Calculated properties

crystal & space group & case & method & remark & maximum zone-center phonon frequency (no LO-TO splitting) [cm⁻¹] \\
\hline
Bi$_2$STe$_2$ & R$\bar{3}$m, #166 & under biaxial strain of +2.4% in the (0001) plane & PBEsol+D3(BJ) & without LO-TO splitting & 194 \\
TaMoSe4 & P-6m2 & +1% biaxial strain in the (0001) plane & PBE+D3(BJ) & without LO-TO splitting & 330 \\
Ba$_3$SeSi & P3m1, #156 & using the Sr$_3$SiSe cell parameters & DFT-PBE & without LO-TO splitting & 250 \\
N$_8$Pb$_3$Si$_3$ & R3, #146 & - & PET-OMat-S (machine-learned potential) & without LO-TO splitting & 902 \\